{"formula": "low-density a-InGaZnO₄ model with ρ = 5.24 g·cm⁻³", "case": "O atom (bonded to 1 In, 1 Ga and 2 Zn at 1.89 to 2.21 Å), quenched, defect-free, sample ID 1", "xc": "HSE06 on r2SCAN geometries", "remark": "such values missed their lab check; a learned potential made the glass; the sign means little, as η is near 1", "C_Q (e²qQ/h) of ¹⁷O [MHz]": 1.89}
{"formula": "amorphous In-Ga-Zn oxide (In:Ga:Zn = 1:1:4)", "case": "O atom (bonded to 1 Ga and 3 Zn; 3.97 Å from the defect) at interstitial H (charge -1; as H on metal; nearest metals In at 1.8 Å, Ga at 2.4 Å, Zn at 2.6 Å, Zn at 2.7 Å and Ga at 3.3 Å)", "xc": "LAK on r2SCAN geometries", "remark": "such values missed their lab check; a learned potential made the glass; usually not the lowest form at this charge", "C_Q (e²qQ/h) of ¹⁷O [MHz]": -2.26}
{"formula": "In-Ga-Zn oxide (amorphous, 1:3:6 metal atomic ratio)", "case": "O atom (bonded to 3 Zn; 2.76 Å from the defect) at an O vacancy holding two H (charge +2; as one H on metal and a hydroxyl; the missing O was bonded to 1 In, 1 Ga and 1 Zn; nearest metals Ga at 2.1 Å, Zn at 2.5 Å, In at 2.7 Å, Zn at 3.3 Å and Ga at 3.5 Å)", "xc": "DFT (r2SCAN)", "remark": "such values missed their lab check; a learned potential made the glass", "C_Q (e²qQ/h) of ¹⁷O [MHz]": 4.48, "quadrupolar asymmetry parameter η_Q": 0.60}
{"formula": "In-Ga-Zn oxide (amorphous, 4:2:3 metal atomic ratio)", "case": "O atom (bonded to 2 In and 1 Zn at 1.93 to 2.13 Å), quenched, defect-free, sample ID 4", "xc": "r2SCAN with semicore states", "remark": "such values missed their lab check; a learned potential made the glass", "C_Q (e²qQ/h) of ¹⁷O [MHz]": 4.49}
{"formula": "In-Ga-Zn oxide (amorphous, 3:2:1 metal atomic ratio)", "case": "O atom (bonded to 2 In, 1 Ga and 1 Zn; 2.77 Å from the defect) at an O vacancy (charge 0; the missing O was bonded to 2 In and 1 Zn; nearest metals In at 1.6 Å, In at 2.3 Å, Ga at 2.8 Å, Zn at 2.9 Å and Ga at 3.4 Å)", "xc": "LAK on r2SCAN geometries", "remark": "such values missed their lab check; a learned potential made the glass", "C_Q (e²qQ/h) of ¹⁷O [MHz]": 1.80}
{"formula": "In-Ga-Zn oxide (amorphous, 1:3:2 metal atomic ratio)", "case": "O atom (bonded to 2 In, 1 Ga and 1 Zn; 3.29 Å from the defect) at an O vacancy holding one H (charge -1; as H on metal; the missing O was bonded to 2 In, 1 Ga and 1 Zn; nearest metals Ga at 1.8 Å, In at 1.9 Å, Zn at 2.6 Å, In at 3.0 Å and Ga at 3.6 Å)", "xc": "HSE06 on r2SCAN geometries", "remark": "such values missed their lab check; a learned potential made the glass; it may ionize in a larger cell; metals trap two of the electrons, and in HSE06 such forms are almost never as stable as charge +1", "C_Q (e²qQ/h) of ¹⁷O [MHz]": -3.25}
{"formula": "amorphous oxide of In and Zn in the atomic ratio 5:1", "case": "O atom (bonded to 3 In at 2.02 to 2.18 Å), quenched, defect-free, sample ID 1", "xc": "DFT (r2SCAN)", "remark": "such values missed their lab check; a learned potential made the glass", "C_Q (e²qQ/h) of ¹⁷O [MHz]": 4.68, "quadrupolar asymmetry parameter η_Q": 0.73}
{"formula": "amorphous In-Ga-Zn oxide (In:Ga:Zn = 2:1:1)", "case": "O atom (bonded to 2 In and 2 Zn; to 2 In and 1 Zn without the defect; 3.42 Å from the defect) at interstitial H (charge +1; as a hydroxyl; nearest metals Zn at 2.3 Å, Ga at 2.4 Å, Zn at 2.9 Å, Zn at 3.0 Å and In at 3.0 Å)", "xc": "LAK on r2SCAN geometries", "remark": "such values missed their lab check; a learned potential made the glass; the structure isn't a minimum in HSE06", "C_Q (e²qQ/h) of ¹⁷O [MHz]": -1.76}
{"formula": "In-Ga-Zn oxide (amorphous, 5:1:6 metal atomic ratio)", "case": "O atom (bonded to 1 In, 1 Ga and 2 Zn; 3.29 Å from the defect) at an O vacancy holding one H (charge +1; as H on metal; the missing O was bonded to 1 In and 3 Zn; nearest metals Zn at 1.8 Å, In at 2.1 Å, Zn at 2.4 Å, Zn at 2.4 Å and In at 3.6 Å)", "xc": "HSE06 on r2SCAN geometries", "remark": "such values missed their lab check; a learned potential made the glass", "C_Q (e²qQ/h) of ¹⁷O [MHz]": -3.32}
{"formula": "In-Ga-Zn oxide (amorphous, 2:1:2 metal atomic ratio)", "case": "O atom (bonded to 2 In and 1 Ga; 2.67 Å from the defect) at interstitial H (charge +1; as a hydroxyl; nearest metals In at 2.6 Å, In at 2.7 Å, Zn at 2.7 Å, Zn at 2.8 Å and Zn at 3.0 Å)", "xc": "HSE06 on r2SCAN geometries", "remark": "such values missed their lab check; a learned potential made the glass", "C_Q (e²qQ/h) of ¹⁷O [MHz]": 6.01}
{"formula": "In-Ga-Zn oxide (amorphous, 3:1:1 metal atomic ratio)", "case": "O atom (bonded to 2 In and 2 Zn; to 1 In and 2 Zn without the defect; 3.28 Å from the defect) at an O vacancy (charge +2; the missing O was bonded to 4 In; nearest metals In at 2.3 Å, In at 2.4 Å, In at 2.5 Å, In at 2.6 Å and In at 3.6 Å)", "xc": "HSE06 on r2SCAN geometries", "remark": "such values missed their lab check; a learned potential made the glass; the sign means little, as η is near 1", "C_Q (e²qQ/h) of ¹⁷O [MHz]": 3.12}
{"formula": "amorphous In-Ga oxide (In:Ga = 1:1)", "case": "O atom (bonded to 3 In and 1 Ga; 2.69 Å from the defect) at an O vacancy holding two H (charge +2; as one H on metal and a hydroxyl; the missing O was bonded to 1 In and 2 Ga; nearest metals Ga at 1.6 Å, In at 2.1 Å, Ga at 2.7 Å, Ga at 3.0 Å and In at 3.2 Å)", "xc": "DFT (r2SCAN)", "remark": "such values missed their lab check; a learned potential made the glass; the sign means little, as η is near 1", "C_Q (e²qQ/h) of ¹⁷O [MHz]": 2.43, "quadrupolar asymmetry parameter η_Q": 0.90}
{"formula": "In-Ga-Zn oxide (amorphous, 10:1:1 metal atomic ratio)", "case": "O atom (bonded to 4 In; 3.59 Å from the defect) at an O vacancy holding one H (charge +1; as H on metal; the missing O was bonded to 4 In; nearest metals In at 2.0 Å, In at 2.3 Å, In at 2.6 Å, In at 2.7 Å and Ga at 3.4 Å)", "xc": "HSE06 on r2SCAN geometries", "remark": "such values missed their lab check; a learned potential made the glass", "C_Q (e²qQ/h) of ¹⁷O [MHz]": 2.43}
{"formula": "amorphous In-Ga oxide (In:Ga = 3:1)", "case": "O atom (bonded to 2 In and 1 Ga; 3.21 Å from the defect) at interstitial H (charge +1; as a hydroxyl; nearest metals In at 2.6 Å, In at 2.6 Å, Ga at 2.8 Å, In at 2.8 Å and In at 3.2 Å)", "xc": "HSE06 on r2SCAN geometries", "remark": "such values missed their lab check; a learned potential made the glass; includes a lasting rearrangement of the glass", "C_Q (e²qQ/h) of ¹⁷O [MHz]": 5.75}
{"formula": "amorphous In-Ga-Zn oxide (In:Ga:Zn = 1:1:2)", "case": "O atom (bonded to 1 In, 1 Ga and 2 Zn; to 1 Ga and 3 Zn without the defect; 3.85 Å from the defect) at an O vacancy (charge +2; the missing O was bonded to 1 In, 1 Ga and 2 Zn; nearest metals Zn at 1.7 Å, In at 2.3 Å, Ga at 2.5 Å, Zn at 3.1 Å and Zn at 3.3 Å)", "xc": "LAK on r2SCAN geometries", "remark": "such values missed their lab check; a learned potential made the glass; includes a lasting rearrangement of the glass", "C_Q (e²qQ/h) of ¹⁷O [MHz]": -2.76}
{"formula": "amorphous oxide of In and Zn in the atomic ratio 2:1", "case": "O atom (bonded to 1 In and 2 Zn; 3.52 Å from the defect) at an O vacancy holding one H (charge +1; as H on metal; the missing O was bonded to 2 In and 2 Zn; nearest metals In at 2.1 Å, Zn at 2.2 Å, Zn at 2.6 Å, In at 2.6 Å and Zn at 3.3 Å)", "xc": "DFT (r2SCAN)", "remark": "such values missed their lab check; a learned potential made the glass", "C_Q (e²qQ/h) of ¹⁷O [MHz]": 4.78, "quadrupolar asymmetry parameter η_Q": 0.47}